First-principles data

1. Si(111) with one H on each top Si atom, etch step H2O2(g) → H2O (near the surface, with no covalent bond to it) + O (on its neighbour Si and the site's own Si), with the surface's Si-Si (the named bond) parted (the first reaction of H2O2 near the Si-Si back bond of (*Si)3SiH), lateral cell area of 1.15 nm²: HSE06-D3(BJ)//r2SCAN+rVV10 (remark: r2SCAN+rVV10 missed its lab check on barriers; a structure isn't fully relaxed; another bond may react more easily) ΔE‡ relative to the adsorbed state 1.37 eV, apparent activation barrier relative to the separated reactants 1.20 eV, reverse barrier 5.62 eV, highest overall barrier between any state and a later state on the energy profile 1.37 eV
2. the reaction CH3CH* → CH3C* + H* on Co(0001): RPBE//rev-vdW-DF2 barrier height from the adsorbed reactant to the transition state 0.12 eV
3. near-interfacial V_O in an amorphous Al₂O₃/In₃GaZn₂O₈ bilayer, both layers amorphous, 0.4 Å into the amorphous In3GaZn2O8 from interface 1, total charge +2, reaction: H in the O vacancy + H on a nearby anion → the vacancy + H2: DFT (r2SCAN) (remark: one path at one site in one model; not checked against measurements) forward barrier height 1.03 eV, reverse barrier 0.58 eV, reaction energy ΔEr (EFS − EIS) 0.45 eV
4. SiBrI₃ on Si-terminated h-MoSi₂(101̄1): rev-vdW-DF2 ΔZPE of adsorption 0.02 eV, adsorbate net charge from Bader charge analysis 0.01 e, adsorption-induced work function change at a coverage of one adsorbate per 1.07 nm² -0.20 eV, highest unscaled harmonic adsorbate frequency ω_max 438 cm-1
5. surface reaction Al(C₂H₅)₂* + TiF₄* → Al(C₂H₅)₂F* + TiF₃* on the Al-terminated γ-TiAl(110) surface: harmonic transition-state theory on optB88-vdW//rev-vdW-DF2 (remark: the same calculation in rev-vdW-DF2 missed its lab check on barriers; a reactant or product has no intact minimum) 300 °C reverse rate constant per site at unit coverages, log10(k/s⁻¹) 12.2
6. gaseous BCl2(NEtMe): PBE0-D3(BJ) molecular dipole 3.20 D, HOMO energy level -7.49 eV, calculated frontier orbital energy gap 7.20 eV, zero-point energy (ZPE) 312.5 kJ/mol, absolute entropy at 298 K (standard state) 391 J/(mol K), harmonic vibrational frequency of the most intense IR band 952 cm-1
7. monoclinic hafnium(IV) oxide, Bi_Hf, charge -1, atom: O with 3 Hf at 2.11 to 2.20 Å and 1 Bi at 2.43 Å, 2.4 Å from the defect: DFT (r2SCAN) net Bader charge on O in the ground state -1.34 e, Bader charge difference Δq of O (defective minus pristine crystal) 0.01 e
8. α-tin(II) oxide (P4/nmm, no. 129), Nb_Sn: hybrid DFT (HSE06) (remark: a charge may not be stable; this method missed its lab check) highest stable charge q 2 e
9. initial complex of Nb(CH₃)₃Cl₂ with SiH₂Cl₂ on the gas-phase ligand-exchange pathway to Nb(CH₃)₂Cl₃ + SiH₂ClCH₃, total electron spin 0: ωB97M-V//ωB97X-D3(BJ) (remark: not checked against measurements) enthalpy at 298 K with respect to the infinitely separated reactants -13.2 kJ/mol
10. P at the coincidence interface of Cu(111) with β-Si3N4(0001), most stable interstitial site, one solute atom per 0.50 nm², matched at 9:1 surface cells, rotated by 0°, Si3N4 strained by -0.3% and -0.3%: DFT (r2SCAN) (remark: not checked against measurements; an idealized interface, with no sites tried inside the Si3N4) E_seg relative to a substitutional site in bulk Cu (negative if bound) -0.06 eV
11. amorphous SrTiO3, reaction Sr-O + H2O → Sr-OH + H-O of one molecule with one Sr-O bond, at one 2.59 Å bond picked as typical, with the attacked Sr bonded to 7 O, and the leaving O to 1 Ti and 3 Sr at angles of 106°, 110° and 118° to the bond, before the molecule comes: r2SCAN+rVV10 (remark: a learned potential made the glass) Bader charge on Sr at the site of attack 1.63 e, leaving O Bader charge -1.27 e
12. wurtzite-structure AlN with 37.5% of its cation sites occupied by Sc, fully relaxed, one Al₃₀Sc₁₈N₄₈ SQS, uniform switching through the layered hexagonal (P6_3/mmc) structure: DFT (r2SCAN) (remark: not checked against measurements; probably an upper bound) energy barrier to polarisation reversal, ΔEb 72.6 meV per formula unit
13. amorphous In-Ga-Zn oxide (In:Ga:Zn = 3:1:2), In atom (with a share of the trapped electrons; neighbours O at 2.13, 2.13, 2.22, 2.52 and 2.63 Å; nearest metal In at 3.15 Å; 1.77 Å from the defect) at an O vacancy (charge 0; the missing O was bonded to 3 In; nearest metals In at 1.8 Å, In at 1.8 Å, In at 2.1 Å, Ga at 3.6 Å and Zn at 3.7 Å): DFT (r2SCAN) (remark: such values missed their lab check, which had only other elements; a learned potential made the glass) ¹¹⁵In C_Q 177 MHz, ηQ 0.68
14. AuAl (P2₁/m, no. 11), Al_Au, mult. 2, site sym. m, lowest such form obtained, beta = 92°: PBEsol + dilute-defect thermodynamics (remark: not checked against measurements) effective formation energy at 300 °C in the stoichiometric crystal 0.97 eV, effective formation energy at 300 °C with 0.2 at.% excess Al 0.00 eV, effective formation energy at 300 °C with 0.2 at.% excess Au 1.94 eV
15. freestanding (011)-oriented ZrO₂ thin film 8 cation layers thick, cut from the ferroelectric orthorhombic Pca2_1 phase, polar direction c, O exchanged for NH at a coverage of 1 per 38 Å² per face, face signs follow the as-cut polarization: r2SCAN+rVV10 (remark: not checked against measurements; the film left that phase as it relaxed, and what it became depends on the search) interlayer spacing between cation layers 7 and 8 (numbered from the positively polarized surface) 1.173 Å
16. amorphous InGaZnO₄ cooled from the melt at 270 K/ps, In atom (bonded to 6 O; 3.87 Å from the defect) at interstitial H (charge -1; as H on metal; nearest metals Ga at 1.8 Å, Zn at 1.8 Å, Zn at 2.0 Å, Ga at 2.7 Å and In at 3.5 Å): LAK on r2SCAN geometries (remark: such values missed their lab check, which had only other elements; a learned potential made the glass; usually not the lowest form at this charge) ¹¹⁵In C_Q 185 MHz